First-principles data

rhombohedral Cd4NaP3(11-20) [R-3m], 10.8 Å thin film / TM (remark: doubtful: it includes the strain energy of another functional's geometry) / surface formation energy: 0.7 J m-2